{"formula": "missing O atom with S added, near the boundary of amorphous ZrO2 on amorphous Al2O3", "case": "d_int = 0.1 Å (in a-Al2O3, from interface #1)", "xc": "r²SCAN", "remark": "one site in one model; a metastable level in HSE06; the passivant doesn't stay bonded at the defect; the defect moves or rebonds away from this site; includes a wider rearrangement of the stack; an unsure charge correction; the same calculation in HSE06 missed its lab check", "(+6/+5) charge transition level above the a-ZrO2 VBM [eV]": 2.22}